crystal  system  theory  remark  peak total electron-impact ionization cross section [Å²]
gaseous CFClBr  name: bromochlorofluoromethyl radical  binary-encounter-Bethe (BEB) theory on Hartree-Fock orbitals with an ωB97M-V threshold  this method missed its lab check  9.04
gaseous Zn(acac)  name: (acetylacetonato)zinc  binary-encounter-Bethe (BEB) theory on Hartree-Fock orbitals with an ωB97M-V threshold  this method missed its lab check  16.0